cubic MgO (magnesium oxide) in Fm3̄m, antimony substituting for magnesium (SbMg), charge -1, no free-carrier scattering, 1e20 defects/cm³ by PBEsol (partly with r2SCAN force constants) + T-matrix and Boltzmann transport (remark: the same calculation in r2SCAN missed its lab check on dopants that give free carriers; the defect's scattering is probably a little low; may not be converged in the phonon mesh) => relative reduction in κph (300 K) 55 %, added lattice thermal resistivity Δ(1/κL) at 300 K 23 m K/kW
β-silicon nitride in P6₃/m, hafnium substituting for silicon (HfSi), charge -2, no free-carrier scattering, 1e20 defects/cm³, averaged over directions by HSE06 (partly with r2SCAN force constants) + T-matrix and Boltzmann transport (remark: the same calculation in r2SCAN missed its lab check on dopants that give free carriers; the defect's scattering is probably a little low; this method makes the pure crystal's conductivity far too high; a defect's relative effect may be much too large) => relative reduction in κph (300 K) 77 %
zinc-blende aluminum phosphide in F4̄3m, iron substituting for aluminum (FeAl), neutral, 5 unpaired electrons, 1e20 defects/cm³ by HSE06 (partly with r2SCAN force constants) + T-matrix and Boltzmann transport (remark: the same calculation in r2SCAN missed its lab check; leaves out scattering by the defect's spin or reorientation) => relative reduction in κph (300 K) 40 %, added lattice thermal resistivity Δ(1/κL) at 300 K 6.2 m K/kW
cubic aluminum antimonide, tantalum substituting for aluminum (TaAl), neutral, 2 unpaired electrons, 1e20 defects/cm³ by r2SCAN + T-matrix and Boltzmann transport (remark: this method missed its lab check; leaves out scattering by the defect's spin or reorientation) => relative reduction in κph (300 K) 63 %, added lattice thermal resistivity Δ(1/κL) at 300 K 27 m K/kW
rhombohedral ZnInGaO₄ (indium gallium zinc oxide) in R3m, arsenic substituting for oxygen (AsO), ordered model, (1 Ga + 3 Zn)-coordinated O site, neutral, 1 unpaired electron, 1e20 defects/cm³, averaged over directions by HSE06 (partly with r2SCAN force constants) + T-matrix and Boltzmann transport (remark: the same calculation in r2SCAN missed its lab check; leaves out scattering by the defect's spin or reorientation; the real, disordered material conducts heat much less well; probably a little high, from the phonon mesh) => relative reduction in κph (300 K) 44 %, added lattice thermal resistivity Δ(1/κL) at 300 K 31 m K/kW
wurtzite AlN in P63mc, Ti on Al's site, charge -1, 2 unpaired electrons, no free-carrier scattering, 1e20 defects/cm³, averaged over directions by PBEsol (partly with r2SCAN force constants) + T-matrix and Boltzmann transport (remark: the same calculation in r2SCAN missed its lab check on dopants that give free carriers; the defect's scattering is probably a little low; leaves out scattering by the defect's spin or reorientation) => relative reduction in κph (300 K) 54 %, added lattice thermal resistivity Δ(1/κL) at 300 K 3.7 m K/kW
zinc-blende gallium phosphide, chromium substituting for gallium (CrGa), charge -1, 4 unpaired electrons, no free-carrier scattering, 1e20 defects/cm³ by PBEsol (partly with r2SCAN force constants) + T-matrix and Boltzmann transport (remark: the same calculation in r2SCAN missed its lab check on dopants that give free carriers; the defect's scattering is probably a little low; leaves out scattering by the defect's spin or reorientation; rough, as its electronic state depends on the k-points; sensitive to a small gap between the defect's levels) => relative reduction in κph (300 K) 78 %, added lattice thermal resistivity Δ(1/κL) at 300 K 37 m K/kW
3C-silicon carbide, indium substituting for carbon (InC), charge +1, 2 unpaired electrons, no free-carrier scattering, 1e20 defects/cm³ by r2SCAN + T-matrix and Boltzmann transport (remark: this method missed its lab check on dopants that give free carriers; the defect's scattering is probably a little low; leaves out scattering by the defect's spin or reorientation; may not be converged in the phonon mesh; rough, as its electronic state depends on the k-points) => relative reduction in κph (300 K) 73 %, added lattice thermal resistivity Δ(1/κL) at 300 K 5.2 m K/kW
zinc-blende GaSb in F-43m, O on Sb's site, charge -1, O relaxed off the site, no free-carrier scattering, 1e20 defects/cm³ by r2SCAN + T-matrix and Boltzmann transport (remark: this method missed its lab check on dopants that give free carriers; the defect's scattering is probably a little low) => relative reduction in κph (300 K) 66 %, added lattice thermal resistivity Δ(1/κL) at 300 K 54 m K/kW
cubic C (carbon) in Fd3̄m, lithium in an interstitial position (Liᵢ), neutral, 1 unpaired electron, 1e20 defects/cm³ by r2SCAN + T-matrix and Boltzmann transport (remark: this method missed its lab check; leaves out scattering by the defect's spin or reorientation) => relative reduction in κph (300 K) 58 %, added lattice thermal resistivity Δ(1/κL) at 300 K 0.58 m K/kW
α-gallium oxide in R3̄c, copper substituting for gallium (CuGa), neutral, 2 unpaired electrons, 1e20 defects/cm³, averaged over directions by PBEsol (partly with r2SCAN force constants) + T-matrix and Boltzmann transport (remark: the same calculation in r2SCAN missed its lab check; leaves out scattering by the defect's spin or reorientation) => relative reduction in κph (300 K) 1.5 %, added lattice thermal resistivity Δ(1/κL) at 300 K 1.0 m K/kW
zinc-blende indium phosphide in F4̄3m, strontium substituting for indium (SrIn), charge -1, no free-carrier scattering, 1e20 defects/cm³ by r2SCAN + T-matrix and Boltzmann transport (remark: this method missed its lab check on dopants that give free carriers; the defect's scattering is probably a little low) => relative reduction in κph (300 K) 67 %, added lattice thermal resistivity Δ(1/κL) at 300 K 32 m K/kW
c-boron nitride, iron in an interstitial position (Feᵢ), charge +1, 1 unpaired electron, no free-carrier scattering, 1e20 defects/cm³ by r2SCAN + T-matrix and Boltzmann transport (remark: this method missed its lab check on dopants that give free carriers; the defect's scattering is probably a little low; leaves out scattering by the defect's spin or reorientation; rough, as an atom is too loosely held to be harmonic) => relative reduction in κph (300 K) 82 %, added lattice thermal resistivity Δ(1/κL) at 300 K 5.6 m K/kW
zinc-blende ZnSe in F4̄3m, hydrogen in an interstitial position (Hᵢ), charge +1, no free-carrier scattering, 1e20 defects/cm³ by r2SCAN + T-matrix and Boltzmann transport (remark: this method missed its lab check on dopants that give free carriers; the defect's scattering is probably a little low; rough, as an atom is too loosely held to be harmonic) => relative reduction in κph (300 K) 40 %, added lattice thermal resistivity Δ(1/κL) at 300 K 37 m K/kW
ZnTe in F-43m, C on Zn's site, neutral, 1e20 defects/cm³ by PBEsol (partly with r2SCAN force constants) + T-matrix and Boltzmann transport (remark: the same calculation in r2SCAN missed its lab check; from a small supercell, whose images affect the defect strongly) => relative reduction in κph (300 K) 49 %, added lattice thermal resistivity Δ(1/κL) at 300 K 45 m K/kW
bixbyite In2O3 in Ia-3, interstitial Ni, charge +4, no free-carrier scattering, 1e20 defects/cm³ by r2SCAN + T-matrix and Boltzmann transport (remark: this method missed its lab check on dopants that give free carriers; the defect's scattering is probably a little low) => relative reduction in κph (300 K) 42 %, added lattice thermal resistivity Δ(1/κL) at 300 K 54 m K/kW